At the RPBE//rev-vdW-DF2 level, Ir(CH3NC(CH3)NCH2)(CO)2 adsorbed on Ir(111) precovered with 6.2 CN per nm² (supercell area of 1.61 nm²) (remark: the same calculation in rev-vdW-DF2 missed its lab check on clean surfaces; the layer rearranges into a higher form than its reference, and a lower one may exist; the search may have missed a lower arrangement of the layer; it binds differently on the clean surface) shows a change in E_ads with respect to the pristine surface (positive = less strongly bound) of 0.70 eV.

At the r2SCAN+rVV10//rev-vdW-DF2 level, CH3CH(CH3)OH on acac-precovered Ru(0001) (2.5 acac/nm²) (1.59 nm² cell, acac: acetylacetonate) (remark: the same calculation in rev-vdW-DF2 missed its lab check on clean surfaces; the clean surface's cell may differ in width) shows a change in E_ads with respect to the pristine surface (positive = less strongly bound) of 0.23 eV.

At the optB88-vdW//rev-vdW-DF2 level, AlH3(N(CH3)3) adsorbed on Al-terminated θ-CuAl2(001) precovered with 0.5 iPr-amd per nm² (1.83 nm² cell, iPr-amd: N,N'-diisopropylacetamidinate) (remark: the same calculation in rev-vdW-DF2 missed its lab check on clean surfaces; the clean surface's cell may differ in width) shows a change in E_ads with respect to the pristine surface (positive = less strongly bound) of 0.07 eV.

According to optB88-vdW//rev-vdW-DF2, H2 on Al/Ir-terminated IrAl(110) with 7.8 preadsorbed Cl atoms/nm² (supercell area of 1.02 nm²) (remark: the same calculation in rev-vdW-DF2 missed its lab check on clean surfaces; it may split as it lands) has a change in E_ads with respect to the pristine surface (positive = less strongly bound) of -0.01 eV.

According to rev-vdW-DF2, IrCl3 adsorbed on Si-terminated IrSi(011) (axes b < a < c) precovered with 3.8 N(CH3)2 per nm² (supercell area of 1.57 nm²) (remark: this method missed its lab check on clean surfaces; the layer rearranges into a higher form than its reference, and a lower one may exist; an adsorbed state may be short-lived; it may split as it lands; a bond is so stretched that an adsorbate may be little more than its pieces) has a change in E_ads with respect to the pristine surface (positive = less strongly bound) of 0.61 eV.

At the RPBE//rev-vdW-DF2 level, atomic H adsorbed on Al/Ni-terminated NiAl(110) precovered with 3.0 (EtCp) per nm² (1.64 nm² cell) (remark: the same calculation in rev-vdW-DF2 missed its lab check on clean surfaces; the clean surface's cell may differ in width) shows a change in E_ads with respect to the pristine surface (positive = less strongly bound) of -0.05 eV.

At the optB88-vdW//rev-vdW-DF2 level, N2 adsorbed on (CH3)3CN-precovered Mo(110) with 2.9 (CH3)3CN per nm² (supercell area of 1.75 nm²) (remark: the same calculation in rev-vdW-DF2 missed its lab check on clean surfaces; the clean surface's cell may differ in width) shows a change in E_ads with respect to the pristine surface (positive = less strongly bound) of 0.13 eV.

According to optB88-vdW//rev-vdW-DF2, atomic H adsorbed on Al-terminated RuAl(100) precovered with 1.9 chd per nm² (1.61 nm² cell, chd: 1,3-cyclohexadiene) (remark: the same calculation in rev-vdW-DF2 missed its lab check on clean surfaces; the program warned about an electronic state; the clean surface's cell may differ in width) has a change in E_ads with respect to the pristine surface (positive = less strongly bound) of 0.05 eV.

At the rev-vdW-DF2 level, Rh(EtCp)(CO)2 adsorbed on Rh(111) precovered with 7.6 CO per nm² (supercell area of 1.57 nm²) (remark: this method missed its lab check on clean surfaces; it may split as it lands) shows a change in E_ads with respect to the pristine surface (positive = less strongly bound) of 0.43 eV.

According to RPBE//rev-vdW-DF2, Si3H8 adsorbed on a silicon-terminated NbSi2(10-12) slab precovered with 16.3 fluorine atoms per nm² (supercell area of 1.53 nm²) (remark: the same calculation in rev-vdW-DF2 missed its lab check on clean surfaces; the surface itself rearranges; the layer rearranges into a lower form than its reference; it may split as it lands; an adsorbed state may be short-lived; the layer has a lower arrangement that the search missed; may include a further rebuilding of the surface; it binds differently on the clean surface) has a change in E_ads with respect to the pristine surface (positive = less strongly bound) of 0.63 eV.

At the optB88-vdW//rev-vdW-DF2 level, Mo(N(CH3)2)4 adsorbed on Si-terminated tetragonal MoSi2(112) precovered with 3.6 N(CH3)2 per nm² (supercell area of 1.65 nm²) (remark: the same calculation in rev-vdW-DF2 missed its lab check on clean surfaces; an adsorbed state may be short-lived; it binds differently on the clean surface) shows a change in E_ads with respect to the pristine surface (positive = less strongly bound) of 2.22 eV.

At the optB88-vdW//rev-vdW-DF2 level, SiCl4 adsorbed on Ni/Si-terminated NiSi(111) precovered with 1.9 (EtCp) per nm² (1.54 nm² cell) (remark: the same calculation in rev-vdW-DF2 missed its lab check on clean surfaces; the clean surface's cell may differ in width) shows a change in E_ads with respect to the pristine surface (positive = less strongly bound) of -0.11 eV.

According to RPBE//rev-vdW-DF2, SiH3SiH2SiH2 adsorbed on Si-terminated Mo3Si(110) precovered with 3.0 CO per nm² (1.35 nm² cell) (remark: the same calculation in rev-vdW-DF2 missed its lab check on clean surfaces; an adsorbate has partly split) has a change in E_ads with respect to the pristine surface (positive = less strongly bound) of 0.17 eV.

According to r2SCAN+rVV10//rev-vdW-DF2, WOF4 adsorbed on Si-terminated tetragonal WSi2(112) precovered with 4.8 CH3 per nm² (1.24 nm² cell) (remark: the same calculation in rev-vdW-DF2 missed its lab check on clean surfaces; it binds differently on the clean surface) has a change in E_ads with respect to the pristine surface (positive = less strongly bound) of 0.23 eV.

According to r2SCAN+rVV10//rev-vdW-DF2, Al(C2H5)3 adsorbed on Al-terminated Al3Ta(110) precovered with 7.2 CH3 per nm² (1.4 nm² cell) (remark: the same calculation in rev-vdW-DF2 missed its lab check on clean surfaces; it may split as it lands; an adsorbed state may be short-lived; the layer has a lower arrangement that the search missed; it binds differently on the clean surface) has a change in E_ads with respect to the pristine surface (positive = less strongly bound) of 0.82 eV.

According to RPBE//rev-vdW-DF2, Sc(Me-amd)3 adsorbed on Al/Sc-terminated Al3Sc(111) precovered with 6.9 CH3 per nm² (2.03 nm² cell, Me-amd: N,N'-dimethylacetamidinate) (remark: the same calculation in rev-vdW-DF2 missed its lab check on clean surfaces; it binds differently on the clean surface) has a change in E_ads with respect to the pristine surface (positive = less strongly bound) of 0.70 eV.